Simulation summary

With r²SCAN+rVV10, we obtain for AlSbO3S (P-1) an E_form of -2.00 eV atom⁻¹. With r2SCAN, we obtain for Fe2IrPd (R-3m, no. 166) a density of 12.60 g cm⁻³, a formation energy ΔEcp relative to the most competing phases of 101 meV atom⁻¹, an atomization energy per atom of 5.21 eV atom⁻¹ and a density of states at the Fermi energy of 0.67 per eV per atom. Calculations on Ti7Ru6Os3Sb4 (R3m) with r2SCAN yield a density of 10.27 g cm⁻³ and an atomization energy per atom of 5.93 eV atom⁻¹. Calculations on KZn2Po2 (P-1, no. 2) with r2SCAN yield a theoretical energy gap of 0.39 eV. Calculations on vanadium monoxide (Pmmn, no. 59) (double counting: following, kelvin: 600) with r²SCAN+DMFT at 600 K, paramagnetic yield an energy gap from paramagnetic DMFT of 2.5 eV, a largest screened local moment along one axis from paramagnetic DMFT of 2.86 μB and a largest DMFT instantaneous on-site magnetic moment (z component) of 2.94 μB. With r2SCAN, we obtain for Ti2V3N5 (C2/m) a net magnetization of 0.00 Bohr magnetons per atom. With r2SCAN, we obtain for Mn3CdN (Pm-3m, no. 221) an E_form of -0.30 eV atom⁻¹. With r²SCAN+U, we obtain for Ni4Fe2O11 (R3m, no. 160) a shear modulus of 59 GPa and an E-modulus of 156 GPa. With r²SCAN+U+rVV10, we obtain for V(AsO4)F (Cm, no. 8) an E_form of -1.85 eV atom⁻¹. With r2SCAN, we obtain for NbMn4P2 (P42/mnm, no. 136) a spin-spiral energy gain over the lowest collinear state of 0.0 meV per magnetic atom, a spin-spiral turn angle between the closest neighbors that turn, measured from collinear alignment of 0.00 degrees and a turn angle per unit length of the magnetic spiral of 0 ° per nm. Calculations on Cu2Cr2GeO6 (C2/m) (bands: r2scan, kelvin: 600) with r²SCAN+DMFT on the frontier bands at 600 K yield an instantaneous on-site magnetic moment along a single axis from dynamical mean-field theory applied to the frontier bands of 2.98 μB. With r2SCAN, we obtain for CaCoNi2 (R-3m, no. 166) a net magnetization of 0.65 Bohr magnetons per atom. Calculations on BaCoF4 (Cmc21, no. 36) with r²SCAN+U yield an E_form of -3.29 eV atom⁻¹. Calculations on MnFeSi5 (Cmcm, no. 63) with r2SCAN yield a density of 4.56 g cm⁻³, a formation energy ΔEcp relative to the most competing phases of 66 meV atom⁻¹, an atomization energy per atom of 4.62 eV atom⁻¹ and a density of states at the Fermi energy of 0.27 per eV per atom. With r2SCAN, we obtain for LiTmTa5 (P4mm, no. 99) a volume per atom of 20.0 Å3/atom. With r²SCAN+U, we obtain for copper(II) chromite (Pnma, no. 62) a density of 5.48 g cm⁻³ and a formation energy ΔEcp relative to the most competing phases of 13 meV atom⁻¹. As measured, CuCr2O4 (phase not stated) has a density of 5.4 g/cm³ (tetragonal crystals).